{"formula": "K2PbP3", "sg": "R-3m", "xc": "GGA-PBE", "remark": "doubtful: the cell and its end members may not have kept one structure", "E_mix (ref. KPb₂ and KP₂, both Fd3̄m) [meV atom⁻¹]": -13.68}
{"formula": "orthorhombic KPbP", "sg": "Imma", "xc": "PET-OMat-S (machine-learned potential)", "remark": "doubtful: the cell and its end members may not have kept one structure", "E_mix (ref. KPb₂ and KP₂, both Fd3̄m) [meV atom⁻¹]": 52.09}
{"formula": "rhombohedral K₂Pb₃P", "sg": "R3̄m", "xc": "DFT-LDA", "remark": "doubtful: the cell and its end members may not have kept one structure", "E_mix (ref. KPb₂ and KP₂, both Fd3̄m) [meV atom⁻¹]": -17.48}